compound  system  functional  remark  result
freestanding (001)-oriented antipolar Pbca HfO₂ thin film with a thickness of 6 cation layers  indexed on a 10.0 × 5.2 × 5.0 Å cell, bare, doped with 1 Al for Hf and 1 interstitial H per 52 Å² cell, dopants in the middle layers  r²SCAN+rVV10  not checked against measurements; the k-mesh can miss a band edge  ionisation energy (face with the higher vacuum level) 7.09 eV; ionisation energy (face with the lower vacuum level) 6.21 eV; electron affinity (face with the higher vacuum level) 3.09 eV; electron affinity (face with the lower vacuum level) 2.21 eV; theoretical band gap (counting any surface states) 3.99 eV
polar o-phase (Pca21) Hf₀.₅Zr₀.₅O₂ (111) film with 5 layers of metal ions and vacuum on both sides  c as polar axis, alternating Hf and Zr planes, positive face gaining 1 O²⁻ and negative face losing 1 O²⁻ per cell of 45 Å²  one-shot HSE06 on r²SCAN+rVV10 orbitals and geometries  not checked against measurements; the k-mesh can miss a band edge  ionisation energy (polarization's positive face) 6.88 eV; ionisation energy (polarization's negative face) 6.61 eV; electron affinity (polarization's positive face) 1.85 eV; theoretical band gap (counting any surface states) 5.03 eV
free-standing (101)-oriented anatase TiO₂ film (I41/amd, 6 cation layers thick)  (2×1) surface supercell, unpassivated, 1 Be_Ti + 1 V_O per 39 Å², dopants in the top cation layer  one-shot HSE06 on r²SCAN+rVV10 orbitals and geometries  not checked against measurements; the k-mesh can miss a band edge  ionisation energy (face near the dopants) 8.32 eV; ionisation energy (far face) 8.19 eV
free-standing (101)-oriented anatase TiO₂ film (I41/amd, 6 cation layers thick)  2×1 cell with bare faces: 2 Nd substituted for Ti, 1 V_O, 39 Å² cell, dopant layer = 2nd cation layer from the surface  r²SCAN+rVV10  not checked against measurements; includes a move of the O vacancy to the surface; the k-mesh can miss a band edge; 4f levels left out  ionisation energy (face near the dopants) 7.46 eV; ionisation energy (far face) 7.71 eV; electron affinity (face near the dopants) 4.68 eV; electron affinity (far face) 4.93 eV; theoretical band gap (counting any surface states) 2.78 eV
free-standing (1̄11) slab of monoclinic (P21/c) HfO₂ with 6 cation layers  2×1 cell, bare, 2 Y on Hf sites and 1 O vacancy per 87 Å² cell, dopants in the middle layers  one-shot HSE06 on r²SCAN+rVV10 orbitals and geometries  not checked against measurements; the k-mesh can miss a band edge  ionisation energy (face with the higher vacuum level) 7.61 eV; ionisation energy (face with the lower vacuum level) 7.39 eV; electron affinity (face with the higher vacuum level) 2.57 eV; electron affinity (face with the lower vacuum level) 2.35 eV; theoretical band gap (counting any surface states) 5.04 eV
T-phase (P42/nmc) ZrO₂ (101) film with 5 layers of metal ions and vacuum on both sides  orientation given for a 3.6 × 3.6 × 5.2 Å bulk cell, each surface with 4 NH in place of 4 O per 45 Å²  one-shot HSE06 on r²SCAN+rVV10 orbitals and geometries  not checked against measurements; sensitive to the arrangement of H; the k-mesh can miss a band edge  ionisation energy (face with the higher vacuum level) 6.04 eV; ionisation energy (face with the lower vacuum level) 5.98 eV; electron affinity (face with the higher vacuum level) 1.03 eV; electron affinity (face with the lower vacuum level) 0.97 eV
a free-standing (-111) film of 6 cation layers cut from monoclinic (P21/c) ZrO2  with 2 H2O taken up on each face, doped with 1 Sr for Zr and 1 O vacancy per 44 Å² cell, dopants in the middle layers  one-shot HSE06 on r²SCAN+rVV10 orbitals and geometries  not checked against measurements; sensitive to the arrangement of H; the k-mesh can miss a band edge  ionisation energy (face with the higher vacuum level) 7.39 eV; ionisation energy (face with the lower vacuum level) 7.34 eV; electron affinity (face with the higher vacuum level) 2.22 eV; electron affinity (face with the lower vacuum level) 2.16 eV; theoretical band gap (counting any surface states) 5.18 eV
free-standing TiO₂(110) thin film (rutile, P42/mnm, 6 cation layers)  1 La (on Ti) + 1 H (interstitial) per 38 Å² 2×1 cell, clean faces, dopants at the film centre  one-shot HSE06 on r²SCAN+rVV10 orbitals and geometries  not checked against measurements; the k-mesh can miss a band edge  ionisation energy (face with the higher vacuum level) 8.47 eV; ionisation energy (face with the lower vacuum level) 6.68 eV
free-standing (001) slab of monoclinic (P21/c) ZrO₂ with 6 cation layers  2×1 cell, bare, 2 Ga on Zr sites and 1 O vacancy per 54 Å² cell, dopants in the middle layers  one-shot HSE06 on r²SCAN+rVV10 orbitals and geometries  not checked against measurements; the doped film is only metastable; the k-mesh can miss a band edge  ionisation energy (face with the higher vacuum level) 8.84 eV; ionisation energy (face with the lower vacuum level) 8.77 eV; electron affinity (face with the higher vacuum level) 3.46 eV; electron affinity (face with the lower vacuum level) 3.40 eV; theoretical band gap (counting any surface states) 5.37 eV
free-standing (001) slab of monoclinic (P21/c) Hf₀.₅Zr₀.₅O₂ with 6 cation layers  Hf and Zr in alternate planes, 2×1 cell, bare, doped with 1 Ce for Hf per 53 Å² cell, dopants in the middle layers  r²SCAN+rVV10  not checked against measurements; the k-mesh can miss a band edge  ionisation energy (face with the higher vacuum level before doping) 7.85 eV; ionisation energy (face with the lower vacuum level before doping) 7.35 eV; electron affinity (face with the higher vacuum level before doping) 6.01 eV; electron affinity (face with the lower vacuum level before doping) 5.51 eV; theoretical band gap (counting any surface states) 1.84 eV
free-standing (001) slab of monoclinic (P21/c) Hf₀.₅Zr₀.₅O₂ with 6 cation layers  Hf and Zr alternating by plane, 2×1 in-plane cell, bare surfaces, substitutional Mg on Hf (1) and O vacancies (1) per 53 Å² cell, dopants in the subsurface cation layer at the face with the lower undoped vacuum level  r²SCAN+rVV10  not checked against measurements; the k-mesh can miss a band edge  ionisation energy (face with the higher vacuum level before doping) 8.13 eV; ionisation energy (face with the lower vacuum level before doping) 8.14 eV; electron affinity (face with the higher vacuum level before doping) 3.71 eV; electron affinity (face with the lower vacuum level before doping) 3.72 eV; theoretical band gap (counting any surface states) 4.41 eV
a free-standing (0001) film of 3 cation layers cut from wurtzite (P63mc) GaN  2×2 cell, with 3 × (OH⁻ added on the positive face and H⁺ added on the negative face) per 35 Å² cell  one-shot HSE06 on r²SCAN+rVV10 orbitals and geometries  not checked against measurements; sensitive to the arrangement of H; the k-mesh can miss a band edge  ionisation energy (polarization's positive face) 5.62 eV; electron affinity (polarization's positive face) 2.50 eV
free-standing TiO₂(001) (α-PbO₂-type parent phase, Pbcn, No. 60, thickness of 6 cation layers)  indexing cell 4.5 × 5.5 × 4.9 Å, surface cell 2×1, HF coverage per face: 2 per 50 Å²  r²SCAN+rVV10  not checked against measurements; sensitive to the arrangement of H; the k-mesh can miss a band edge  ionisation energy (mean of both faces) 8.02 eV; electron affinity (mean of both faces) 4.96 eV; theoretical band gap (counting any surface states) 3.06 eV
T-phase (P42/nmc) Hf₀.₅Zr₀.₅O₂ (101) film with 6 layers of metal ions and vacuum on both sides  indexed on a 3.6 × 3.6 × 5.2 Å cell, Hf and Zr in alternate planes, bare, doped with 1 La for Hf and 1 F for O per 45 Å² cell, dopants in the middle layers  one-shot HSE06 on r²SCAN+rVV10 orbitals and geometries  not checked against measurements; the doped film is only metastable; the k-mesh can miss a band edge  ionisation energy (face with the higher vacuum level) 7.88 eV; ionisation energy (face with the lower vacuum level) 7.70 eV; electron affinity (face with the higher vacuum level) 2.53 eV; electron affinity (face with the lower vacuum level) 2.35 eV; theoretical band gap (counting any surface states) 5.35 eV
a free-standing (100) film of 6 cation layers cut from polar orthorhombic (Pca21) HfO2  polar axis c, 1×2 cell, bare, doped with 1 Ce for Hf per 51 Å² cell, dopants in the middle layers  one-shot HSE06 on r²SCAN+rVV10 orbitals and geometries  not checked against measurements; the k-mesh can miss a band edge  ionisation energy (face with the higher vacuum level) 8.45 eV; ionisation energy (face with the lower vacuum level) 8.34 eV; electron affinity (face with the higher vacuum level) 3.83 eV; electron affinity (face with the lower vacuum level) 3.72 eV; theoretical band gap (counting any surface states) 4.62 eV
polar o-phase (Pca21) HfO₂ (001) film with 6 layers of metal ions and vacuum on both sides  1×2 slab, polar c axis, OH⁻ and H⁺ adsorbed on the positive and negative faces respectively (2 each), 1 Be-for-Hf substitution and 1 O vacancy, counts per 52 Å² cell, dopants mid-slab  r²SCAN+rVV10  not checked against measurements; sensitive to the arrangement of H; the k-mesh can miss a band edge  ionisation energy (polarization's negative face) 7.16 eV; electron affinity (polarization's positive face) 2.36 eV; electron affinity (polarization's negative face) 3.00 eV; theoretical band gap (counting any surface states) 4.17 eV
freestanding (001)-oriented antipolar Pbca Hf₀.₅Zr₀.₅O₂ thin film with a thickness of 6 cation layers  indexed on a 10.0 × 5.2 × 5.1 Å cell, Hf and Zr in alternate planes, bare, doped with 1 Ti for Hf per 53 Å² cell, dopants in the outermost cation layer  one-shot HSE06 on r²SCAN+rVV10 orbitals and geometries  not checked against measurements; the k-mesh can miss a band edge  ionisation energy (face near the dopants) 7.93 eV; ionisation energy (far face) 7.84 eV; electron affinity (face near the dopants) 2.87 eV; electron affinity (far face) 2.77 eV; theoretical band gap (counting any surface states) 5.07 eV
a free-standing (001) film of 6 cation layers cut from monoclinic (P21/c) Hf0.5Zr0.5O2  Hf and Zr in alternate planes, 2×1 cell, bare, doped with 2 Gd for Hf and 1 O vacancy per 53 Å² cell, dopants in the second cation layer at the face with the lower vacuum level before doping  r²SCAN+rVV10  not checked against measurements; includes a lasting rearrangement of the host; the k-mesh can miss a band edge; 4f levels left out  ionisation energy (face with the higher vacuum level before doping) 8.11 eV; ionisation energy (face with the lower vacuum level before doping) 7.05 eV; electron affinity (face with the higher vacuum level before doping) 4.21 eV; electron affinity (face with the lower vacuum level before doping) 3.16 eV; theoretical band gap (counting any surface states) 3.90 eV
7-cation-layer free-standing (0001) slab of hexagonal wurtzite ZnO (P63mc)  2×2 cell, with 2 × (OH⁻ added on the positive face and H⁺ added on the negative face), doped with 1 In for Zn and 1 N for O per 36 Å² cell, dopants in the outermost cation layer at the polarization's negative face  one-shot HSE06 on r²SCAN+rVV10 orbitals and geometries  not checked against measurements; sensitive to the arrangement of H; the k-mesh can miss a band edge  ionisation energy (polarization's positive face) 5.25 eV; ionisation energy (polarization's negative face) 6.06 eV; electron affinity (polarization's positive face) 2.71 eV; electron affinity (polarization's negative face) 3.52 eV; theoretical band gap (counting any surface states) 2.54 eV
polar o-phase (Pca21) ZrO₂ (010) film with 6 layers of metal ions and vacuum on both sides  c is the polar axis, 2×1 in-plane supercell, bare, 1 Ti on Zr sites per 54 Å² cell, in the outermost cation layer  one-shot HSE06 on r²SCAN+rVV10 orbitals and geometries  not checked against measurements; the k-mesh can miss a band edge  ionisation energy (face near the dopants) 8.63 eV; ionisation energy (far face) 8.76 eV; electron affinity (face near the dopants) 3.36 eV; electron affinity (far face) 3.49 eV; theoretical band gap (counting any surface states) 5.27 eV
unsupported (0001)-oriented slab of 4 cation layers from the P-3m1 hexagonal polymorph of La₂O₃  indexing cell 3.9 × 3.9 × 6.1 Å, surface cell 2×2, H₂O coverage per face: 1 per 53 Å²  one-shot HSE06 on r²SCAN+rVV10 orbitals and geometries  this method missed its lab check; it may have no barrier to the lower form; sensitive to the arrangement of H; only metastable; the k-mesh can miss a band edge  ionisation energy (from the bulk band edge, mean of both faces) 5.79 eV
free-standing (001) slab of monoclinic (P21/c) Hf₀.₅Zr₀.₅O₂ with 6 cation layers  Hf and Zr alternating by plane, 2×1 in-plane cell, bare surfaces, substitutional Ga on Hf (2) and O vacancies (1) per 53 Å² cell, dopants in the subsurface cation layer at the face with the lower undoped vacuum level  one-shot HSE06 on r²SCAN+rVV10 orbitals and geometries  not checked against measurements; includes a lasting rearrangement of the host; the k-mesh can miss a band edge  ionisation energy (face with the higher vacuum level before doping) 8.73 eV; ionisation energy (face with the lower vacuum level before doping) 8.82 eV; electron affinity (face with the higher vacuum level before doping) 3.60 eV; electron affinity (face with the lower vacuum level before doping) 3.68 eV; theoretical band gap (counting any surface states) 5.14 eV
a free-standing (101) film of 6 cation layers cut from anatase (I41/amd) TiO2  2×1 cell, bare, doped with 1 Sr for Ti and 1 O vacancy per 39 Å² cell, dopants in the middle layers  r²SCAN+rVV10  not checked against measurements; the k-mesh can miss a band edge  ionisation energy (face with the higher vacuum level) 7.74 eV; ionisation energy (face with the lower vacuum level) 7.33 eV; electron affinity (face with the higher vacuum level) 5.33 eV; electron affinity (face with the lower vacuum level) 4.91 eV; theoretical band gap (counting any surface states) 2.42 eV
free-standing GeO₂(100) (α-PbO₂-type parent phase, Pbcn, No. 60, thickness of 6 cation layers)  indexed with a = 4.3 Å, b = 5.3 Å, c = 4.8 Å, coverage of 1 HF per 25 Å² on each surface  one-shot HSE06 on r²SCAN+rVV10 orbitals and geometries  not checked against measurements; sensitive to the arrangement of H; the k-mesh can miss a band edge  ionisation energy (mean of both faces) 9.77 eV; electron affinity (mean of both faces) 5.63 eV; theoretical band gap (counting any surface states) 4.14 eV
polar o-phase (Pca21) HfO₂ (101) film with 8 layers of metal ions and vacuum on both sides  polarization along c, H₂O adsorbed on both sides, 4 per side per 36 Å² surface cell  one-shot HSE06 on r²SCAN+rVV10 orbitals and geometries  not checked against measurements; it may have no barrier to the lower form; some molecules are loosely bound and turn easily; sensitive to the arrangement of H; only metastable; the k-mesh can miss a band edge  ionisation energy (polarization's negative face) 6.80 eV; electron affinity (polarization's negative face) 2.43 eV
free-standing TiO₂(110) thin film (rutile, P42/mnm, 6 cation layers)  2×1 cell with bare faces: 2 Lu substituted for Ti, 1 V_O, 38 Å² cell, dopant layer = 2nd cation layer from the surface  one-shot HSE06 on r²SCAN+rVV10 orbitals and geometries  not checked against measurements; the k-mesh can miss a band edge; 4f levels left out  ionisation energy (face near the dopants) 8.62 eV; ionisation energy (far face) 8.36 eV
polar o-phase (Pca21) ZrO₂ (111) film with 6 layers of metal ions and vacuum on both sides  P along c, +P face capped with 1 OH⁻ and −P face with 1 H⁺, 2 Al substituting Zr plus 1 O vacancy per 46 Å² cell, dopants in the top cation layer of the +P face  one-shot HSE06 on r²SCAN+rVV10 orbitals and geometries  not checked against measurements; includes a lasting rearrangement of the host; sensitive to the arrangement of H; the k-mesh can miss a band edge  ionisation energy (polarization's positive face) 7.99 eV; ionisation energy (polarization's negative face) 6.78 eV; electron affinity (polarization's positive face) 2.75 eV; electron affinity (polarization's negative face) 1.54 eV; theoretical band gap (counting any surface states) 5.24 eV
a free-standing (-111) film of 6 cation layers cut from monoclinic (P21/c) HfO2  2×1 cell, bare, doped with 2 La for Hf and 1 O vacancy per 87 Å² cell, dopants in the middle layers  one-shot HSE06 on r²SCAN+rVV10 orbitals and geometries  not checked against measurements; the k-mesh can miss a band edge  ionisation energy (face with the higher vacuum level) 7.61 eV; ionisation energy (face with the lower vacuum level) 7.20 eV; electron affinity (face with the higher vacuum level) 2.43 eV; electron affinity (face with the lower vacuum level) 2.02 eV; theoretical band gap (counting any surface states) 5.18 eV
free-standing θ-Al₂O₃(010) slab (C2/m) with 12 cation layers  Miller indices referred to a 11.8 × 2.9 × 5.6 Å cell, clean surface  one-shot HSE06 on r²SCAN+rVV10 orbitals and geometries  not checked against measurements; the k-mesh can miss a band edge  ionisation energy (mean of both faces) 8.13 eV; electron affinity (mean of both faces) 3.35 eV; theoretical band gap (counting any surface states) 4.77 eV
free-standing GeO₂(110) thin film (rutile, P42/mnm, 6 cation layers)  dopants in the second cation layer: 1 Si for Ge in a bare 2×1 cell of 36 Å²  r²SCAN+rVV10  not checked against measurements; the k-mesh can miss a band edge  ionisation energy (face near the dopants) 8.25 eV; ionisation energy (far face) 8.19 eV; electron affinity (face near the dopants) 6.06 eV; electron affinity (far face) 5.99 eV; theoretical band gap (counting any surface states) 2.20 eV
free-standing (001) slab of monoclinic (P21/c) HfO₂ with 6 cation layers  (2×1) surface supercell, unpassivated, 2 Nd_Hf + 1 V_O per 53 Å², dopants in the top cation layer  r²SCAN+rVV10  not checked against measurements; includes a lasting rearrangement of the host; the k-mesh can miss a band edge; 4f levels left out  ionisation energy (face near the dopants) 5.83 eV; ionisation energy (far face) 7.39 eV; electron affinity (face near the dopants) 1.87 eV; electron affinity (far face) 3.42 eV; theoretical band gap (counting any surface states) 3.97 eV
T-phase (P42/nmc) ZrO₂ (101) film with 6 layers of metal ions and vacuum on both sides  planes indexed in a 3.6 Å × 3.6 Å × 5.2 Å cell, no surface passivation, 1 substitutional Ca (Zr site, top cation layer) and 1 vacant O site per 45 Å² cell  one-shot HSE06 on r²SCAN+rVV10 orbitals and geometries  not checked against measurements; the k-mesh can miss a band edge  ionisation energy (face near the dopants) 7.22 eV; ionisation energy (far face) 7.76 eV; electron affinity (face near the dopants) 1.86 eV; electron affinity (far face) 2.40 eV; theoretical band gap (counting any surface states) 5.36 eV